Computed values

[r2SCAN] Lu3ScIn4 (space group I4/mmm, tetragonal): density = 8.895 g/cm³, mean distance to the nearest neighbour = 3.197 Å, lattice constant a = 6.674 Å, lattice constant c = 8.626 Å, mean distance from Sc to its 12 nearest neighbours = 3.243 Å, mean distance from Lu to its 12 nearest neighbours = 3.243 Å
[vdW-DF2] FeGa2Se4 (space group I-4, tetragonal): formation energy = -0.47 eV/atom
[r2SCAN] Na2CdSiSe4 (space group I-4, tetragonal): lowest optical phonon at the zone centre (negative if imaginary) = 44.25 cm⁻¹, mean electronic relative permittivity = 4.589, long-wavelength refractive index (mean over directions) = 2.142, birefringence (extraordinary less ordinary index) = 0.018
[r2SCAN] hexagonal ZrP (space group P6_3/mmc, hexagonal): density = 5.421 g/cm³, mean distance to the nearest neighbour = 2.624 Å, lattice constant a = 3.710 Å, lattice constant c = 12.56 Å, mean distance from the Zr site to its 6 nearest neighbours = 2.657 Å; vs expt.: density 5.57 g/cm³ (β, X-ray), a = 3.677, c = 12.52 Å (β, hexagonal TiP type, X-ray powder diffraction)
[evGW0@r2SCAN] SiC (space group Imm2, orthorhombic), at 5 GPa: calculated smallest direct gap = 2.575 eV; vs expt.: SiC (3C, F-43m) at ambient pressure: smallest direct gap 6.0 eV (298 K)
[PBEsol] Ba2HfZrO6 (space group Fm-3m, cubic), at 10 GPa: volume = 13.8 Å³/atom
[PBEsol] Mg3HgSe2Te2 (space group R3m, rhombohedral): formation energy = -0.82 eV/atom
[MS-PBEl] Ga2AlAsSb2 (space group P3m1, trigonal): density of states within about 0.2 eV of the Fermi level = 0.033 states/eV per atom
[r2SCAN] HfWPt4 (space group Pmmm, orthorhombic): lowest optical phonon at the zone centre (negative if imaginary) = 73.85 cm⁻¹
[HSE06] Sr2AlAsO6 (space group Fm-3m, cubic), +1% uniaxial strain along [111]: calculated band gap = 3.20 eV
[mBEEF] Ti2W2Ru (space group I4/mmm): formation energy = -0.42 eV/atom
[HSE06] CsInMo2O8 (space group P-3m1, trigonal), on the lattice of RbInMo2O8: calculated band gap = 5.93 eV